{"compound": "Al(N(CH3)2)3(ad) + Ti(CH3)Cl3(ad) → Al(N(CH3)2)3Cl(ad) + Ti(CH3)Cl2(ad) on γ-TiAl(110) (Al-terminated)", "method": "harmonic transition-state theory on RPBE//rev-vdW-DF2", "remark": "may include the slab's own magnetism", "log10 of the backward rate constant in s⁻¹ (300 °C, per site at unit coverages)": 6.6}
{"compound": "second transition state in the aqueous cleavage of the Si-O bond of Si(OH)3-OSO2OH (a cluster model of SiO2 in sulfuric acid) by water", "system": "3 further explicit waters, in pure water, associative path; at this point: Si-O breaks and H transfer", "method": "B3LYP-D4/C-PCM", "Si-O distance (bond to the leaving group) [Å]": 1.989, "magnitude of the imaginary frequency [cm-1]": 471}
{"compound": "fluorinated anatase TiO2(101), with 10.3 F per nm²", "system": "ligand transfer F* + Si(CH3)4 → CH3* + SiF(CH3)3, which hands CH3 to a top Ti atom (originally bonded to 4 O and 2 F), 1.16 nm² cell", "method": "transition-state theory on HSE06-D3(BJ)//r2SCAN+rVV10", "remark": "r2SCAN+rVV10 missed its lab check on barriers", "log10 of the rate constant of crossing the barrier in s⁻¹ (from the adsorbed state, 150 °C)": -12.7, "log10 of the rate constant of crossing the barrier in s⁻¹ (from the adsorbed state, 250 °C)": -8.1, "log10 of the rate constant of crossing the barrier in s⁻¹ (from the adsorbed state, 350 °C)": -4.9}
{"compound": "ligand transfer from Al(CH3CH(CH2)CH3)3Cl* to Ta(CH3)3Cl* giving Al(CH3CH(CH2)CH3)2Cl* and Ta(CH3CH(CH2)CH3)(CH3)3Cl* on Al-terminated Al3Ta(110)", "method": "r2SCAN+rVV10//rev-vdW-DF2", "remark": "the same calculation in rev-vdW-DF2 missed its lab check", "activation barrier from the separately adsorbed reactants [eV]": 2.52}
{"compound": "amorphous phase of In-Ga-Zn-O with 5:1:6 cation stoichiometry", "system": "In atom (neighbours O at 2.11, 2.18, 2.24, 2.25 and 2.29 Å; H at 1.87 Å; nearest metal In at 3.07 Å; 1.87 Å from the defect) at an O vacancy holding two H (charge +2; as one H on metal and a hydroxyl; the missing O was bonded to 3 In; nearest metals In at 2.0 Å, In at 2.3 Å, In at 2.6 Å, In at 2.9 Å and In at 3.3 Å)", "method": "LAK on r2SCAN geometries", "remark": "such values missed their lab check, which had only other elements; a learned potential made the glass", "quadrupole coupling C_Q of ¹¹⁵In [MHz]": 179, "field-gradient asymmetry η": 0.39}
{"compound": "gaseous CBrI", "system": "name: bromoiodomethylene", "method": "B2GP-PLYP-D3(BJ)//ωB97X-D3(BJ)", "electronic energy of the triplet relative to the singlet [eV]": 0.45}
{"compound": "the Σ67 (776)[1-10] symmetric tilt grain boundary in bcc W", "method": "PBEsol + Landauer transport", "remark": "the same calculation in r2SCAN missed its lab check", "specific resistance [fΩ m²]": 1.32, "mean electron reflection probability [%]": 55.1, "Landauer conductance per area [×10¹⁵ S/m²]": 0.4176}
{"compound": "the gas-phase reaction CH3N(CH3)CH2CH2NCH2 → CH3N(CH3)CHCH2 + CH2NH", "method": "CCSD(T)//PBE0-D3(BJ)", "remark": "not checked against measurements", "reaction enthalpy at 298 K [kJ/mol]": 55.3}
{"compound": "gaseous As(O)H2", "system": "name: dihydridooxoarsenic", "method": "ωB97X-D3(BJ)", "Hirshfeld charge on the As atom [e]": 0.30, "Hirshfeld charge on the O atom [e]": -0.31, "Hirshfeld charge on each H atom [e]": 0.01, "Hirshfeld spin population on the As atom": 0.34, "Hirshfeld spin population on the O atom": 0.55, "Hirshfeld spin population on each H atom": 0.06}
{"compound": "hydrogenated amorphous silicon nitride (SiN:H) with 20% H (modelled as Si44N62H26)", "system": "reaction Si-H + NH3 → Si-NH2 + H2 of one molecule with one Si-H bond, at one 1.48 Å bond picked as typical, with the attacked Si bonded to H at 1.48, N at 1.73, N at 1.74 and N at 1.81 Å, and the leaving H to 1 Si", "method": "PBE0-D3(BJ) on r2SCAN+rVV10 geometries", "remark": "the glass is a bond-switching model", "computed gap of the cell at Γ (before the molecule comes) [eV]": 6.19, "computed gap of the cell at Γ (with the molecule beside it, before it reacts) [eV]": 6.17, "computed gap of the cell at Γ (at the transition state) [eV]": 5.44, "computed gap of the cell at Γ (in the product) [eV]": 6.10}
{"compound": "non-polar orthorhombic (Pbcn) HfO2 with Y on 6.25% of the cation sites and F on 3.12% of the anion sites", "system": "stress-free, one quasi-random Hf30Y2O62F2 cell", "method": "r2SCAN+rVV10", "remark": "not checked against measurements", "shortest edge of the pseudocubic cell [Å]": 4.934, "middle edge of the pseudocubic cell [Å]": 5.218, "longest edge of the pseudocubic cell [Å]": 5.706}
{"compound": "Ta,N-codoped t-ZrO2 (P42/nmc) with 6.25% Ta on the cation sublattice and 3.12% N on the anion sublattice", "system": "stress-free, one quasi-random Zr30Ta2O62N2 cell", "method": "r2SCAN+rVV10", "mean Bader charge of Ta [e]": 2.90, "mean Bader charge of Zr [e]": 2.69, "mean Bader charge of O [e]": -1.34, "mean Bader charge of N [e]": -1.63}
{"compound": "amorphous Al2O3 with 7.2 OH per nm²", "system": "reaction O-H* + SiH3(nBu) → O-SiH2(nBu)* + H2 (SiH3(nBu) = butylsilane), 1.11 nm² cell", "method": "r2SCAN+rVV10", "remark": "one patch of a glass that a learned potential made; the slab has a lower form", "H-H distance at the transition state (a bond that the reaction forms) [Å]": 1.00, "Si-O distance at the transition state (a bond that the reaction forms) [Å]": 1.66, "O-H distance at the transition state (a bond that the reaction breaks) [Å]": 1.22, "Si-H distance at the transition state (a bond that the reaction breaks) [Å]": 1.72, "lower bound on the transition state's imaginary frequency [cm-1]": 457, "zero-point correction to the transition-state energy (relative to the separated reactants) [eV]": -0.02}
{"compound": "monoclinic HfO2", "space_group": "P21/c", "system": "N on O's site next to Sn on Hf's site, charge -1, on the O site with 4 Hf at 2.14 to 2.25 Å, atom: Sn with 6 O at 2.05 to 2.54 Å and 1 N at 2.06 Å, part of the defect", "method": "HSE06 ΔSCF on r2SCAN geometries", "remark": "such values missed their lab check, which had only other elements", "core-level Sn 3d binding-energy shift (relative to Sn on Hf's site at charge 0) [eV]": -0.65}
{"compound": "hcp Ru(0001) / 7.1 Cl atoms per nm² / fcc Rh(111) junction", "system": "listed from the bottom up, strained by up to 0.3%, close-packed rows parallel", "method": "DFT-r2SCAN", "remark": "an idealized interface", "mean Bader charge of the interlayer's Cl atoms [e]": -0.46, "shortest Cl-Ru distance [Å]": 2.41, "shortest Cl-Rh distance [Å]": 2.37}
{"compound": "second intermediate in the aqueous cleavage of the Si-N bond of Si(NHSiH3)3-NH2 (a cluster model of silicon nitride) by HF with HCl", "system": "3 further explicit waters, etchant at 1 mol/L, its parts already together, associative path; at this point: adduct", "method": "B3LYP-D4/C-PCM", "Si-N distance (bond to the leaving group) [Å]": 1.955, "Si-F distance (new bond) [Å]": 1.731, "angle between the new bond and the bond to the leaving group [degrees]": 176}
{"compound": "amorphous ZrO2 network", "system": "over 5 cells of 108 atoms", "method": "r2SCAN+rVV10", "remark": "a learned potential made the glass", "density [g/cm³]": 5.53}
{"compound": "GaAs (F-43m) with Ge on 6.25% of the As sites (1.4×10²¹ cm⁻³)", "system": "periodic array of neutral dopants, at the undoped r2SCAN lattice, no spin-orbit coupling", "method": "TASK on r2SCAN geometries", "remark": "the same calculation in HSE06 missed its lab check", "computed change in the band gap (undoped host with as many holes in jellium) [eV]": 0.013, "rise of the absorption edge (undoped host with as many holes in jellium) [eV]": 0.648, "optical effective mass (undoped host with as many holes in jellium) [m_e]": 0.429, "unscreened plasma energy (undoped host with as many holes in jellium) [eV]": 2.10}
{"compound": "the reaction CH2CCH* → CH2C* + CH* on Ru/Si-terminated CsCl-type RuSi(110)", "method": "RPBE//rev-vdW-DF2", "activation barrier from the adsorbed reactant [eV]": 0.95}
{"compound": "B-substituted Ga0.75Sc0.25N in the rocksalt structure (B cation-site fraction 4.17%)", "system": "stress-free, one quasi-random Ga34Sc12B2N48 cell", "method": "HSE06 on r2SCAN+rVV10 geometries", "remark": "not checked against measurements", "highest filled level relative to the wurtzite phase's (aligned at the anions) [eV]": 0.52, "lowest empty level relative to the wurtzite phase's (aligned at the anions) [eV]": -0.29}
{"compound": "gas-phase dissociative electron attachment e⁻ + AlCpMe2 → AlMe2⁻ + Cp", "method": "B2GP-PLYP-D3(BJ)//ωB97X-D3(BJ)", "remark": "not checked against measurements", "thermochemical threshold energy at 0 K [eV]": 2.58}
{"compound": "gaseous GeMe2(O2CH)", "system": "name: (formato)dimethylgermanium", "method": "ωB97M-V//ωB97X-D3(BJ)", "remark": "not checked against measurements", "adiabatic electron affinity (the anion is rearranged) [eV]": 2.12}
{"compound": "amorphous InGaZnO4 with 6.9 OH per nm²", "system": "surface Ga atom (bonded to 3 O, and to O of the adsorbate; 1.3 Å below the adsorbate-free surface's top heavy atom) beside reacted hexafluoroacetylacetone (enol) (split into C5HF6O2 (on Ga) and H (on O)), coverage 0.86 per nm²", "method": "HSE06 ΔSCF on r2SCAN+rVV10 geometries", "remark": "its lab check passed, but had no case like this; one small patch, and a learned potential made the glass; the surface is metastable, as it has a lower form; its calibration, in a metal, may not carry over; other products may be lower", "core-level Ga 2p3/2 binding energy (from the vacuum level of the adsorbate-free surface, calibrated to one measured line) [eV]": 1122.79}
{"compound": "Mo", "space_group": "Im-3m", "system": "step along the [01-1] direction, of the type produced by an offcut toward (111), on the (211)-oriented surface, unreconstructed, one layer high, from the vicinal (322) surface with terraces 9.0 Å wide", "method": "DFT-PBEsol", "remark": "rough, as it depends on the slab's thickness; such dipoles came out smaller than the few measured ones", "step dipole moment per period (positive if it lowers the work function) [D]": 0.123}